Simulation summary

At the r²SCAN level, Re substituting for Sc in Sc2C (P-3m1) (1 in 18) shows a substitution energy E_sub of 1.3 eV.
At the r²SCAN level, a boron atom occupying a nitrogen lattice site (BN) (next to 2 Hf and 4 Y) in tetragonal Y4HfN5 (yttrium hafnium nitride) (I4/m) (1 of 15 replaced) shows a substitution energy E_sub of 4.0 eV.
According to PET-OMat-S+D3(BJ) (machine-learned potential), a cadmium atom occupying a bismuth lattice site (CdBi) in kawazulite (Bi2Te2Se) (1 of 14 replaced) has a substitution energy E_sub of 0.2 eV.
At the PET-MAD-S 1.6 (machine-learned potential) level, an aluminum atom occupying a tin lattice site (AlSn) (site 1 of 3) in orthorhombic Sr-Cu-Zn-Sn compound Sr2Cu3ZnSn4 (C222) (1 of 12 replaced) shows a substitution energy E_sub of 0.1 eV.
At the MACE-MPA-0 (machine-learned potential) level, Zn substituting for Ag in Ag2GaAl4 (R-3m) (1 in 8) shows a substitution energy E_sub of 0.3 eV.
According to HSE06, a cobalt atom occupying a chromium lattice site (CoCr) in trigonal CrTi2MoN4 (chromium titanium molybdenum nitride) (P3m1) (1 of 4 replaced) (remark: doubtful: it includes the strain energy of another functional's geometry) has a substitution energy E_sub of -1.3 eV.
According to PET-OMat-S (machine-learned potential), an yttrium atom occupying a scandium lattice site (YSc) (site 2 of 2) in monoclinic Sc6PTe3Se2 (C2/m) (1 of 18 replaced) has a substitution energy E_sub of -0.3 eV.
At the PET-OMat-S (machine-learned potential) level, a rhenium atom occupying a palladium lattice site (RePd) in C11b PdTi2 (1 of 9 replaced) shows a substitution energy E_sub of 0.5 eV.
According to PET-OMat-S (machine-learned potential), a tungsten atom occupying a platinum lattice site (WPt) in Cu3Au-type Cu3Pt (1 of 8 replaced) has a substitution energy E_sub of 2.7 eV.
At the optB88-vdW level, a silicon atom occupying a carbon lattice site (SiC) (next to 3 Ta and 3 Zr) in monoclinic Zr2Ta2WC5 (zirconium tantalum tungsten carbide) (C2/m) (1 of 15 replaced) (remark: doubtful: it includes the strain energy of another functional's geometry) shows a substitution energy E_sub of 3.5 eV.
According to PBEsol, a calcium atom occupying a tin lattice site (CaSn) in A15 SnNb3 (Pm-3n) (1 of 8 replaced) has a substitution energy E_sub of 3.5 eV.
According to SevenNet-0 (machine-learned potential), a lead atom occupying a silicon lattice site (PbSi) (4-fold site) in benitoite-type BaSi4O9 (1 of 8 replaced) has a substitution energy E_sub of 7.2 eV.
According to PET-MAD-S 1.6 (machine-learned potential), a zirconium atom occupying a scandium lattice site (ZrSc) (3-fold site) in hexagonal Sc4InN3 (scandium indium nitride) (P63/mmc) (1 of 24 replaced) has a substitution energy E_sub of 0.4 eV.
At the HSE06 level, an iodine atom occupying a selenium lattice site (ISe) in rhombohedral Y8SiSe3S4 (R-3m) (1 of 6 replaced) shows a substitution energy E_sub of 2.6 eV.
At the r²SCAN level, a germanium atom occupying an indium lattice site (GeIn) in orthorhombic Pd-Cu-In compound Pd3Cu3In2 (Pmmm) (1 of 8 replaced) shows a substitution energy E_sub of 0.6 eV.
According to r²SCAN, a cadmium atom occupying a copper lattice site (CdCu) in chalcopyrite InCuTe2 (1 of 8 replaced) has a substitution energy E_sub of 0.3 eV.
At the r²SCAN level, a lutetium atom occupying an ytterbium lattice site (LuYb) in cubic Yb-Hg compound YbHg (Pm-3m) (1 of 16 replaced) shows a substitution energy E_sub of 0.2 eV.
At the PBEsol level, a strontium atom occupying a barium lattice site (SrBa) in orthorhombic MgBaTe2O7 (Ama2) (1 of 4 replaced) shows a substitution energy E_sub of 0.2 eV.
At the PBEsol level, a silver atom occupying a gold lattice site (AgAu) in cubic La-Au-Cu compound LaAuCu4 (F-43m) (1 of 4 replaced) shows a substitution energy E_sub of 0.6 eV.
According to PET-MAD-S 1.6 (machine-learned potential), Ga substituting for Zn (site 2 of 3) in Sr2Zn4AlSn3 (C222) (1 in 12) has a substitution energy E_sub of 0.2 eV.
According to MACE-MPA-0 (machine-learned potential), an indium atom occupying a zinc lattice site (InZn) (site 3 of 4) in orthorhombic Zn6SSe5 (Pmm2) (1 of 24 replaced) has a substitution energy E_sub of 0.7 eV.
At the HSE06 level, an arsenic atom occupying a germanium lattice site (AsGe) in tetragonal SrRu2Ge2 (strontium ruthenium germanide) (I4/mmm) (1 of 10 replaced) (remark: doubtful: it includes the strain energy of another functional's geometry) shows a substitution energy E_sub of -0.7 eV.
At the PBEsol level, a tin atom occupying a germanium lattice site (SnGe) (4-fold site) in orthorhombic La2Rh4ZnGe3 (lanthanum rhodium zinc germanide) (C222) (1 of 9 replaced) shows a substitution energy E_sub of 0.2 eV.
At the BEEF-vdW level, Ca substituting for Sr (12-fold site) in Sr3Zn2Sn2 (C2/m) (1 in 15) (remark: doubtful: it includes the strain energy of another functional's geometry) shows a substitution energy E_sub of 0.2 eV.